DFT results

With HSE06, we obtain for a neutral V_Si center in Ge₅Si (P3̄m1, trigonal) (36 atoms per supercell) (remark: doubtful: the moment doesn't fit the electron count, so bands are partly filled on this k-mesh) a computed gap between filled and empty levels of 0.000 eV, a net spin moment of the cell of 2.5 μB and a largest spin moment on one atom of 0.218 μB.